Simulation summary

We ran RPBE at r2SCAN's lattice on a pair made of C on the As site and an As vacancy in ZB gallium monoarsenide (charge 0, C1 symmetry, local vibrational mode: the highest of 3, mainly a stretch of Ga-C) and found that its harmonic vibrational frequency (64-site supercell, single k-point) is 617 cm^-1.

We ran rev-vdW-DF2 on the band of the antisymmetric C-H stretch of CH3 bonded to Si (6 modes per cell) at the reacting site after the step SiMe3(NMe2) → SiMe3* + NMe2* on clean (111) surface of gold (1.2 nm² cell) (remark: such values missed their lab check in r2SCAN+rVV10; the real surface's full reconstruction is left out; the product may have lower forms) and found that its intensity-weighted band centre (harmonic) is 2997 cm^-1.

When the band of the skeletal bend at N bonded to two C and two Mo (mixed with the antisymmetric Mo-N stretch of N bonded to two C and two Mo; the lower in wavenumber of 2 such; one mode per cell) at the reacting site after the step SiMe3(NMe2) → SiMe3* + NMe2* on bare Mo(110) (1.1 nm² cell) is calculated with rev-vdW-DF2 (remark: such values missed their lab check in r2SCAN+rVV10; the product may have lower forms), the harm. freq. is 377 cm^-1.

When the band of the rock of CH3 bonded to C (mixed with the C-C stretch of CH3 bonded to C; the 2nd highest in wavenumber of 3 such; 5 modes per cell) at the reacting site after the step O-H* + Mo(NtBu)2(NMe2)2 → O-Mo(NtBu)2(NMe2)* + HNMe2 on α-cristobalite SiO2(101) surface with 4.9 single silanol groups per nm² (1.6 nm² cell) is calculated with rev-vdW-DF2 (remark: such values missed their lab check in r2SCAN+rVV10; the product may have lower forms), the intensity-weighted band centre (harmonic) is 923 cm^-1.

We ran r2SCAN on a pair made of C on the O site and Ga on the Al site in alpha-aluminum(III) oxide (charge 0, C1 symmetry, local vibrational mode: the only one) (remark: its lab check passed, but had no case like this; may lie within the host's longitudinal optical band) and found that its harm. freq. is 912 cm^-1 and its vibrational frequency in the harmonic approximation with the defect's C labelled as ¹³C rather than ¹²C is 886 cm^-1.

When the band of the S-C stretch of CH2 bonded to C and S (one mode per cell) at the reacting site after the step EtSH → SEt* + H* (EtSH dissociates at a bond to H) on bare Co(0001) (0.8 nm² cell) is calculated with rev-vdW-DF2 (remark: such values missed their lab check in r2SCAN+rVV10; the product may have lower forms), the harm. freq. is 584 cm^-1.

We ran rev-vdW-DF2 on the band of the Hf-O stretch of O bonded to Hf and Mo (mixed with the skeletal bend at Mo bonded to Cl, N and four O; the lower in wavenumber of 2 such; one mode per cell) at the reacting site after the step N-H* + MoO2Cl2 → N-MoO2Cl* + HCl on aminated monoclinic HfO2(001) with 3.8 bridging NH2 and 3.8 bridging OH per nm² (1.1 nm² cell) (remark: such values missed their lab check in r2SCAN+rVV10; the product may have lower forms; less sure, as it couples to atoms that were held) and found that its harm. freq. is 385 cm^-1.

When a loss peak (mostly the O-H stretch of OH bonded to three La) in the infrared difference spectrum (after less before, reacting groups only, field normal to the surface, 20 cm-1 line width) of the step O-H* + HfCl4 → O-HfCl3* + HCl on La2O3(0001) (hexagonal, hydroxylated, 10.0 OH/nm²) (1.2 nm² cell) is calculated with r2SCAN+rVV10 (remark: such values missed their lab check in r2SCAN+rVV10; one of several forms of this termination; the product may have lower forms), the harm. freq. is 3809 cm^-1.

When the band of the antisymmetric Si-N stretch of NH bonded to two Si (one mode per cell) at the reacting site after the step Ru(dmbd)(CO)3 → Ru(dmbd)(CO)2* + CO (dmbd = 2,3-dimethylbutadiene) on NH2/NH-terminated β-Si3N4(0001) (6.0 NH2 nm⁻², 6.0 NH nm⁻²) (1.5 nm² cell) is calculated with r2SCAN+rVV10 (remark: such values missed their lab check in r2SCAN+rVV10; the product may have lower forms), the harm. freq. is 927 cm^-1.

We ran HSE06 at r2SCAN's lattice on a pair made of Al on the Zn site and Li on the Zn site in zincblende zinc monoselenide (No. 216) (charge 0, Cs symmetry, local vibrational mode: the 2nd highest of 6) and found that its harmonic vibrational frequency (64-site supercell, single k-point) is 397 cm^-1.

We ran HSE06 at r2SCAN's lattice on a pair made of B on the Al site and Li on the Al site in wurtzite aluminium nitride (charge -1, C1 symmetry, local vibrational mode: the only one found about its light atoms, mostly of atoms other than the defect's B and Li, in a phonon gap) (remark: its lab check passed, but had no case like this; further local modes may be missing) and found that its harm. freq. is 595 cm^-1.

When the band of the umbrella of CH3 bonded to Ga (mixed with the umbrella of CH3 bonded to two Zn; one mode per cell) at the reacting site after the step AlMe2* → AlMe* + Me* (earlier: AlMe3 monomer dissociates at its bond to Me) on a-InGaZnO4, bare surface (1.2 nm² cell) is calculated with PBEsol (remark: such values missed their lab check in r2SCAN+rVV10; one small patch, and a learned potential made the glass; the product may have lower forms), the harm. freq. is 1170 cm^-1.